Compound  Case  Theory  Remark  Adsorption-induced change in the spin magnetic moment of the ferromagnetic slab [μB per molecule]
bare Ni(111)  ordered monolayer of the alkyne C20H38 (R-C≡CH → RCC* + ½ H2, R = octadecyl), 4.81 molecules per nm², 1 per cell  BEEF-vdW on rev-vdW-DF2 geometries  not checked against measurements; uncertain by about 0.2 μB  -1.2
bare Co(0001)  ordered monolayer of the thiol C6H5F9S (R-SH → RS* + ½ H2, R = 1H,1H,2H,2H-perfluorohexyl), 2.72 molecules per nm², 1 per cell  rev-vdW-DF2  not checked against measurements; uncertain by about 0.2 μB  -0.7